DFT results

Compound, Space group, Functional, Remark, ω_max(Γ) [cm^-1]
TaNbPd4, Cmmm, DFT-PBEsol, without LO-TO splitting, 213